Ga2In2As3Sb on InAs at −1.2% strain, cation first by our DFT code (r²SCAN) (remark: positive if it keeps its carrier in the second material) -> VBO -0.0816 eV, conduction band discontinuity 0.0533 eV
cation-first In₂PSb/GaSb interface with GaSb under +1.2% strain by our DFT code (r²SCAN) (remark: positive if it keeps its carrier in the second material) -> VBO 0.261 eV, conduction band discontinuity -0.391 eV
cation-first In₄P₃As/GaIn₃As₄ interface with GaIn₃As₄ under +0% strain by VASP (PBE) (remark: positive if it keeps its carrier in the second material) -> VBO 0.206 eV, conduction band discontinuity 0.354 eV
cation-first Al₃InAs₄/Ge₇Sn interface with Ge₇Sn under +1% strain by VASP (PBE) (remark: positive if it keeps its carrier in the second material) -> VBO 1.17 eV, conduction band discontinuity 0.704 eV
cation-first GaInP₂/Ga₄PAs₃ interface with Ga₄PAs₃ under +2.1% strain by HSE06 with PBE spin-orbit shift and PBE potential alignment (remark: positive if it keeps its carrier in the second material) -> VBO 0.265 eV, conduction band discontinuity 0.114 eV
GaInSb2 on In2PAs at +0.9% strain, cation first by VASP (LAK) (remark: positive if it keeps its carrier in the second material) -> VBO -1.05 eV, conduction band discontinuity 0.217 eV
cation-first AlSb/GaSb interface with GaSb under +1.45% strain by our DFT code (r²SCAN) (remark: positive if it keeps its carrier in the second material) -> VBO 0.391 eV, conduction band discontinuity 0.734 eV
cation-first GaIn₃As₂Sb₂/InAs interface with InAs under +0.9% strain by VASP (LAK) (remark: positive if it keeps its carrier in the second material) -> VBO -0.406 eV, conduction band discontinuity 0.103 eV
cation-first Ga₃InAs₂Sb₂/InAs interface with InAs under −0.5% strain by VASP (PBE) (remark: positive if it keeps its carrier in the second material) -> VBO -0.316 eV, conduction band discontinuity 0.113 eV
cation-first Mg₂ZnCdSe₄/GaInAs₂ interface with GaInAs₂ under +0% strain by VASP (LAK) (remark: positive if it keeps its carrier in the second material) -> VBO 1.67 eV
cation-first MgCd₃S₃Te/Ga₃InAs₃Sb interface with Ga₃InAs₃Sb under −1.5% strain by VASP (LAK) (remark: positive if it keeps its carrier in the second material) -> VBO 1.68 eV, conduction band discontinuity -0.479 eV
cation-first In₄P₃As/In₄As₃Sb interface with In₄As₃Sb under +0.5% strain by VASP (PBE) (remark: positive if it keeps its carrier in the second material) -> VBO 0.185 eV, conduction band discontinuity 0.325 eV
CdS on −1.5%-strained Ga₃InAs₃Sb (anion first) by VASP (LAK) (remark: positive if it keeps its carrier in the second material) -> VBO 1.29 eV, conduction band discontinuity 0.180 eV
cation-first InP/In₂PAs interface with In₂PAs under +1.5% strain by VASP (PBE) (remark: positive if it keeps its carrier in the second material) -> VBO 0.117 eV, conduction band discontinuity 0.245 eV
cation-first InP/InAs interface with InAs under −2% strain by VASP (PBE) (remark: positive if it keeps its carrier in the second material) -> VBO 0.379 eV, conduction band discontinuity 0.510 eV
MgZn2CdSe4 on Ga2In2PAs3 at +0% strain, cation first by our DFT code (PBE) (remark: positive if it keeps its carrier in the second material) -> VBO 1.24 eV, conduction band discontinuity -0.0242 eV
MgCdTe2 on In2AsSb at +0% strain, cation first by our DFT code (PBE) (remark: positive if it keeps its carrier in the second material) -> VBO 0.988 eV, conduction band discontinuity 0.963 eV
cation-first MgCdSe₂/InAs interface with InAs under +0.8% strain by VASP (LAK) (remark: positive if it keeps its carrier in the second material) -> VBO 1.51 eV, conduction band discontinuity 0.307 eV
Ge₇Sn on Ge under a strain of +0.7% by VASP (PBE) (remark: positive if it keeps its carrier in the second material) -> VBO -0.146 eV, conduction band discontinuity -0.175 eV
Si on GaAs at −1% strain, cation first by VASP (PBE) (remark: positive if it keeps its carrier in the second material) -> VBO -0.304 eV, conduction band discontinuity -0.0499 eV
cation-first AlSb/AlGa₃Sb₄ interface with AlGa₃Sb₄ under +0% strain by VASP (PBE) (remark: positive if it keeps its carrier in the second material) -> VBO 0.255 eV, conduction band discontinuity 0.567 eV
In₂PAs on −1%-strained AlGaSb₂ (anion first) by VASP (LAK) (remark: positive if it keeps its carrier in the second material) -> VBO 0.557 eV, conduction band discontinuity -0.419 eV
Al₂PAs grown cation layer first on SiGe₃ strained by −1.2%, with As–Zn pairs incorporated by our DFT code (PBE) (remark: positive if it keeps its carrier in the second material) -> VBO 0.756 eV, conduction band discontinuity 0.239 eV
AlP grown cation layer first on SiGe₃ strained by −0.5%, with Sb–Zn pairs incorporated by our DFT code (PBE) (remark: positive if it keeps its carrier in the second material) -> VBO 0.887 eV, conduction band discontinuity 0.287 eV
CdS on +0%-strained Ga₃InAs₄ (anion first) by our DFT code (r²SCAN) (remark: positive if it keeps its carrier in the second material) -> VBO 0.808 eV, conduction band discontinuity 0.279 eV
anion-first AlGaP₂ on +1.4% strained Si by VASP (PBE) (remark: positive if it keeps its carrier in the second material) -> VBO 0.304 eV, conduction band discontinuity 0.828 eV
cation-first AlIn₃As₂Sb₂/InAs interface with InAs under +0.8% strain by HSE06 with PBE spin-orbit shift and PBE potential alignment (remark: positive if it keeps its carrier in the second material) -> VBO -0.220 eV, conduction band discontinuity 0.444 eV
InP grown cation layer first on GaInAs₂ strained by +0.5%, with Se–Zn pairs incorporated by VASP (PBE) (remark: positive if it keeps its carrier in the second material) -> VBO -0.139 eV, conduction band discontinuity 0.973 eV
cation-first AlGaAs₂/GaAs interface with GaAs under −0.7% strain by HSE06 with PBE spin-orbit shift and PBE potential alignment (remark: positive if it keeps its carrier in the second material) -> VBO 0.285 eV, conduction band discontinuity 0.172 eV
cation-first GaInP₂/GaInAs₂ interface with GaInAs₂ under +0% strain by our DFT code (PBE) (remark: positive if it keeps its carrier in the second material) -> VBO 0.196 eV, conduction band discontinuity 0.556 eV
AlGaAsSb grown cation layer first on Ga₃InAs₄ strained by +1%, with Te–Zn pairs incorporated by HSE06 with PBE spin-orbit shift and PBE potential alignment (remark: positive if it keeps its carrier in the second material) -> VBO -0.702 eV, conduction band discontinuity 0.834 eV
cation-first AlInAs₂/AlIn₃As₄ interface with AlIn₃As₄ under +0.25% strain by our DFT code (LDA) (remark: positive if it keeps its carrier in the second material) -> VBO -0.0368 eV, conduction band discontinuity 0.321 eV